First-principles data

1. rock salt TiC [No. 225], point defect Ta_Ti: DFT-PBEsol (remark: not checked against measurements) isotropic principal value of the elastic dipole (positive if it expands the crystal) 3.9 eV
2. bare Ru(0001) slab, reaction Ru(tmm)(CO)3 → Ru(tmm)(CO)2* + CO* (Ru(tmm)(CO)3 = tricarbonyl(trimethylenemethane)ruthenium) at a full inhibitor layer of acetic acid (bound by AcOH → C2H3O2* + ½ H2; 7.6 per nm²), less one molecule per cell,, surface cell area 1.57 nm²: rev-vdW-DF2//r²SCAN+rVV10 (remark: not checked against measurements; from a constrained structure, not a true saddle; the inhibitors move aside, over an unknown barrier) transition-state energy (relative to the separated reactants) 2.81 eV, activation barrier (from the adsorbed state) 3.13 eV, shift of the transition-state energy by the inhibitor (inhibited less uninhibited surface, each at its best site) 6.15 eV
3. Al adatom on Al/Nb-terminated D022 Al3Nb(112), ideal truncation of the bulk crystal: DFT-r2SCAN (remark: not checked against measurements; uses lower magnetic states in which it wasn't relaxed) effective formation energy (against the bulk, stoichiometric crystal at 300 °C) 0.82 eV
4. bare Mo(110) slab, diethyl disulfide adsorbed, surface cell area 1.12 nm²: rev-vdW-DF2//r²SCAN+rVV10 (remark: this method missed its lab check on desorption) molecular adsorption energy (negative if bound) -2.19 eV
5. perovskite SrTiO3 with 1 Mg substituting for Ti and 1 O vacancy per 4 formula units, Pm-symmetry configuration, lowest in energy of those found, stress σ = 0, pseudocubic directions with c ≥ b ≥ a: DFT-PBEsol (remark: not checked against measurements) lattice constant a 3.889 Å, lattice constant b 3.913 Å, lattice constant c 3.941 Å, volume per formula unit 59.96 Å³, mean bond angle at the anions that join octahedra 167.7 degrees, largest deviation of a cell angle from 90° 0.4 degrees
6. Cu [Fm-3m], free-standing 0.62 nm thick (111) film, 3 atomic layers, with 9 F atoms/nm² adsorbed in an ordered layer on the top face, 300 K, current along [10-1]: RPBE on rescaled r²SCAN geometries (remark: not checked against measurements) ballistic conductance per width 6.13 G₀/nm, ballistic conductance per cross-sectional area 0.746 ×10¹⁵ S/m², ratio to the bulk's ballistic conductance per area 0.667, ratio to the bulk's conductivity (at the same constant relaxation time) 0.467, ratio to the clean film's ballistic conductance (along the same crystal direction) 0.615
7. amorphous HfO2 with 6.7 OH per 100 Å² of surface, reaction O-[C3H9Si]* + HfCp(NMe2)3 → O-Hf(C5H5)(NMe2)2* + [C3H9Si]NMe2 (HfCp(NMe2)3 = (cyclopentadienyl)tris(dimethylamido)hafnium) at a full inhibitor layer of (dimethylamino)trimethylsilane (bound by SiMe3(NMe2) + H* → SiC3H9* + C2H7N; 2.5 per nm²), surface cell area 1.19 nm²: optB88-vdW//r²SCAN+rVV10 (remark: not checked against measurements; one patch of a glass that a learned potential made; other bonds change too) reaction energy (from the separated reactants to the adsorbed products) 0.12 eV
8. amorphous Ga2O3, O atom (neighbours Ga at 1.85 Å (which has 5 O), Ga at 1.85 Å (5 O), Ga at 1.96 Å (5 O)), defect-free, quenched sample 2, 1 eV broadening, energy scale calibrated to ZnO's measured peak: r²SCAN with a full core hole (remark: such values missed their lab check; a learned potential made the glass) onset of the O K-edge absorption (where the cross-section reaches 0.25 Mb) 532.78 eV, centroid of the O K-edge absorption (over 528 to 548 eV) 539.28 eV, peak energy of the O K-edge absorption (1st of 3 peaks) 534.5 eV, peak energy of the O K-edge absorption (2nd of 3 peaks) 539.3 eV, peak energy of the O K-edge absorption (3rd of 3 peaks) 547.0 eV
9. unmodified tungsten (110), ordered monolayer of the phosphonic acid C12H11O3P (R-PO(OH)2 → RPO3H* + ½ H2, R = biphenyl-4-yl), areal density 4.04 nm⁻², 2-molecule supercell: r²SCAN+rVV10 on rev-vdW-DF2 geometries (remark: not checked against measurements) reaction energy per molecule (from the uncoated surface and the gas, negative if favourable) -3.60 eV, work function of the uncoated surface 5.02 eV
10. Cl-covered Si(100)-p(2×1) with all dimers doubly occupied (one Cl per dimer Si), C atom (in C3H6O; bonded to O and 2 C, and to Si of the surface) of reacted acetone (inserted into a surface Si-Si bond), adsorption density 0.85 nm⁻²: HSE06 ΔSCF on r²SCAN+rVV10 geometries (remark: not checked against measurements; other products may be lower) core-level C 1s binding-energy shift (relative to C bonded to O and 2 C in gaseous acetone) -2.61 eV
11. clean Si-Co-Si trilayer-terminated CoSi2(111), Al atom (in C3H10AlN; bonded to H and N, and to Co and Si of the surface) of reacted AlH3(NMe3) (split into C3H11AlN (on Co and Si) and H (on Co)), adsorption density 0.91 nm⁻²: r²SCAN+rVV10 (remark: other products may be lower) bond length Al-H 1.59 Å, bond length Al-N 2.04 Å, bond length Al-Co (to the surface) 2.33 Å, bond length Al-Si (to the surface) 2.56 Å, height above the adsorbate-free surface's top heavy atom 1.7 Å
12. the gas-phase dissociative electron attachment e⁻ + SF3Br → SF2Br⁻ + F: r²SCAN-D4//ωB97X-D3(BJ) (remark: not checked against measurements) thermochemical threshold energy at 0 K 0.33 eV
13. α-cristobalite SiO2(101) with 4.9 single silanols per nm², etch step (*O)SiF3 + HF(g) → *OH + SiF4(g) (HF breaking the last Si-O back bond), 1.63 nm² cell: rev-vdW-DF2//r²SCAN+rVV10 (remark: r2SCAN+rVV10 missed its lab check on barriers) activation barrier (from the adsorbed state) 1.15 eV, transition-state energy (relative to the separated reactants) 0.58 eV, reverse barrier (from the adsorbed products) 0.90 eV
14. amorphous TiO2 with 4.1 OH per nm², reaction O-H* + MoO2Cl2 → O-MoO2Cl* + HCl at a full inhibitor layer of bis(dimethylamino)dimethylsilane (bound by SiMe2(NMe2)2 + H* → SiC4H12N* + C2H7N; 2.0 per nm²), less one molecule per cell,, 1.46 nm² cell: optB88-vdW//r²SCAN+rVV10 (remark: not checked against measurements; one patch of a glass that a learned potential made) transition-state energy (relative to the separated reactants) -0.23 eV, activation barrier (from the adsorbed state) 0.81 eV, shift of the transition-state energy by the inhibitor (inhibited less uninhibited surface, each at its best site) 0.55 eV, reaction energy (from the separated reactants to the adsorbed products) -0.82 eV, reaction energy (from the separated reactants to the separated products) -0.42 eV
15. gas-phase dissociation ZrCpBr2⁺ → ZrCpBr + Br⁺: ωB97M-V//ωB97X-D3(BJ) (remark: not checked against measurements) dissociation energy at 0 K 9.24 eV
16. H_i defect in amorphous In-Ga-Zn oxide, cation ratio In:Ga:Zn = 4:1:1, 174-atom cell, configuration 1, Fermi energy at the conduction band edge, ½H2 reference: DFT-r2SCAN (remark: a learned potential made the glass; the activation energy is too high, to judge by measurements) lowest formation energy plus long-range migration barrier (charge +1) -0.20 eV
17. gas-phase reaction SnI4 + H2S → SnI3(SH) + HI: PBE0-D3(BJ) (remark: not checked against measurements; the barrier from the reactants' complex may be much higher) activation enthalpy at 298 K (one step, from separated reactants) 77.1 kJ/mol, activation entropy at 298 K and 1 bar (one step, from separated reactants) -137 J/(mol K)
18. amorphous In2O3 (a-In2O3), O atom (neighbours In at 2.07 Å (which has 5 O), In at 2.08 Å (6 O), In at 2.10 Å (5 O); 2.94 Å from the defect) at an O vacancy (charge +2; the missing O was bonded to 3 In; nearest metals In at 2.4 Å, In at 2.6 Å, In at 2.8 Å, In at 3.8 Å and In at 3.9 Å): DFT-r2SCAN (remark: not checked against measurements; a learned potential made the glass; without the cell's charged background, about 0.2 eV higher per unit of positive charge; with the core hole its sign may differ) initial-state O 1s binding-energy shift (relative to its element's mean in the defect-free film) 0.01 eV, initial-state O 1s binding-energy shift (relative to the same atom without the defect) 0.42 eV
19. oxygen vacancy near the a-Al2O3/a-SiO2 interface, layer: amorphous SiO2, distance from interface 1: 5.9 Å, bonded atoms: 2 Si, Fermi level: VBM of a-Al2O3, reference: O2 molecules: DFT-r2SCAN (remark: one site in one model; not converged with the cell's size; not checked against measurements) formation energy (charge +2) 3.37 eV, formation energy (charge +1) 4.84 eV, formation energy (charge -1) 11.08 eV, formation energy (charge -2) 16.19 eV
20. ordinary-density a-SiO2 from a bond-switching model, with one extra Cu atom, defect charge 0, energetically preferred site of each cell, arithmetic mean over cells: DD-PBE0 on r²SCAN geometries (remark: not checked against measurements; the glass is a bond-switching model) solution energy (against a free Cu atom) 0.23 eV
21. (100) face of β-ZrF4, reaction Zr* + 4 F* + Hdmae(g) → Zr vacancy + ZrF3(dmae)(g) + HF(g) (dmae = 2-dimethylaminoethoxide) at a top Zr atom (originally bonded to 6 F), 1.54 nm² supercell: RPBE//r²SCAN+rVV10 (remark: r2SCAN+rVV10 missed its lab check on which materials etch) overall reaction energy per atom removed 0.83 eV
22. In-doped, O-deficient tetragonal HfO2 (P42/nmc) with In on 18.8% of cation sites and compensating vacancies on 4.69% of O sites, stress-free, Hf26In6O61 SQS supercell, one configuration: HSE06 on r²SCAN+rVV10 geometries (remark: the same calculation in r2SCAN+rVV10 missed its lab check; the tetragonal cell is distorted, and is tetragonal only on average) energy relative to the polar Pca21 phase -18.9 meV per formula unit
23. otherwise bare Si(001)-(2×1) with one Ge atom immediately beneath the site, reaction SiH2Cl* → SiHCl* + H* (decomposition of an adsorbed fragment; the group's H moves to a surface Si atom that is three or more bonds from its site, and its Si atom bonds to a surface Si atom that is two bonds from its site) at the two atoms of one dimer (Si-SiH2Cl and Si-Cl), 2.36 nm² supercell: RPBE//r²SCAN+rVV10 (remark: r2SCAN+rVV10 missed its lab check on barriers; a bare dimer is flat rather than buckled in some state; a lower path may exist; a spin crossing wasn't calculated; its electronic state is in doubt) activation barrier 1.19 eV, reverse barrier 1.47 eV
24. gas-phase reaction AlMeCl2 → AlMeCl + Cl: PBE0-D3(BJ) Al-Cl distance to the leaving ligand in the reactant 2.090 Å, total Wiberg-Mayer bond order to the leaving ligand 0.95, relaxed force constant of the bond that breaks 259 N/m, Bader charge on the leaving ligand in the reactant -0.82 e, electronic dissociation energy to unrelaxed fragments 493 kJ/mol
25. amorphous InGaZnO4 (a-InGaZnO4), O atom (bonded to 1 In, 1 Ga and 2 Zn; to 1 In, 1 Ga and 1 Zn without the defect; 3.08 Å from the defect) at an O vacancy holding two H (charge 0; as two H on metals; the missing O was bonded to 1 Ga and 2 Zn; nearest metals Zn at 1.5 Å, Zn at 2.7 Å, Zn at 2.8 Å, Zn at 3.5 Å and Ga at 3.5 Å): DFT-r2SCAN (remark: such values missed their lab check; a learned potential made the glass; the structure isn't a minimum in HSE06; includes a lasting rearrangement of the glass; the sign means little, as η is near 1) quadrupole coupling C_Q of ¹⁷O 2.99 MHz, field-gradient asymmetry η 0.93
26. one Li atom on free-standing pristine monolayer h-BN, at 2% biaxial tension, adatom at its binding site: r²SCAN+rVV10 Bader charge of Li 0.18 e, Hirshfeld moment of Li 0.75 μB, net spin moment 1 μB, shortest Li-N distance 2.44 Å
27. cubic TaN [No. 225], tensile loading in the [111] direction, uniaxial stress state: RPBE (remark: in r2SCAN the structure is unstable, or nearly so, even before it's strained) true tensile stress (at 30% tensile strain) 63.2 GPa, true tensile stress (at 32.5% tensile strain) 69.4 GPa, true tensile stress (at 35% tensile strain) 75.1 GPa, true tensile stress (at 37.5% tensile strain) 80.1 GPa, true tensile stress (at 40% tensile strain) 84.2 GPa, true tensile stress (at 42.5% tensile strain) 87.4 GPa
28. WSi2 [I4/mmm], C11b structure, under a constant hydrostatic tension of 2 GPa, in shear on (110) along [1-11], other stresses relaxed, stress and strain counted from the hydrostatic state: RPBE (remark: not checked against measurements) ideal shear strength (first peak of the true stress) 25.4 GPa, engineering shear strain at the peak stress 24.5 %
29. gas-phase ion-pair formation e⁻ + CHCl=CHCl → CHClCCl⁺ + H⁻ + e⁻, parent molecule: (Z)-1,2-dichloroethylene: ωB97M-V//ωB97X-D3(BJ) (remark: not checked against measurements) thermochemical threshold energy at 0 K 12.45 eV
30. gas-phase reaction SiCl3(CH2CH2CH3) + Si(OH)(NH2)3 → Si(NH2)3(OSiCl2(CH2CH2CH3)) + HCl, second reactant: a molecular model of a silanol on nitride; surface modeled: silicon nitride: transition-state theory with Eckart tunneling on ωB97M-V//ωB97X-D3(BJ) (remark: not checked against measurements; part of the path wasn't followed, so the barrier may be higher) log10 of the rate constant in cm³ molecule⁻¹ s⁻¹ (100 °C, high-pressure limit) -21.6, log10 of the rate constant in cm³ molecule⁻¹ s⁻¹ (200 °C, high-pressure limit) -20.5, log10 of the rate constant in cm³ molecule⁻¹ s⁻¹ (300 °C, high-pressure limit) -19.8, log10 of the rate constant in cm³ molecule⁻¹ s⁻¹ (400 °C, high-pressure limit) -19.2
31. orthorhombic GaK [No. 62], structure optimized with r2SCAN, axes chosen so that a > c > b: PBEsol + Boltzmann transport with a constant mean free path (remark: not checked against measurements) transverse orbital magnetoresistance Δρ/ρ (averaged over three axes, with field times mean free path at 100 T nm) 6.1 %, transverse orbital magnetoresistance Δρ/ρ (averaged over three axes, with field times mean free path at 1000 T nm) 120 %, longitudinal orbital magnetoresistance Δρ/ρ (averaged over three axes, with field times mean free path at 100 T nm) 2.8 %, longitudinal orbital magnetoresistance Δρ/ρ (averaged over three axes, with field times mean free path at 1000 T nm) 27 %
32. an isolated pair of neutral Mg and Cl atoms, lowest electronic state found, positive if the Cl end is positive: scalar-relativistic r²SCAN dipole moment (0.125 Å apart) 3.02 D, dipole moment (0.15 Å apart) 3.08 D, dipole moment (0.2 Å apart) 3.30 D, dipole moment (0.25 Å apart) 3.58 D, dipole moment (0.3 Å apart) -0.60 D, dipole moment (0.35 Å apart) 1.33 D